First-principles data

Crystal	Space group	Case	measured	Method	Calculated band gap [eV]
Mn2B	I4/mcm	-1.5% biaxial strain in the (001) plane	unstrained Mn2B (phase not stated): band gap = 0 eV (a metal, no gap)	PBEsol	0.0
In₃GaSe₃S	Cm, monoclinic	-	-	HSE06+D3	1.5
SnReS₄	C2/m, monoclinic	P = 6 GPa	-	HSE06	0.0
MgBeSnPbP₄	Aem2, orthorhombic	-	-	HSE06	0.9
HfZr₂GeO₈	Cmmm, orthorhombic	-	-	PBEsol	2.3
SnBr₄	C2/c, monoclinic	P = 8 GPa	-	SCAN0	4.1
Zn₇HgSe₇Te	P3m1, trigonal	uniaxial [0001] strain of -2%	-	PBE0	1.9
CdPd₂Zn	Fm3̄m, cubic	-	-	HSEsol	0.0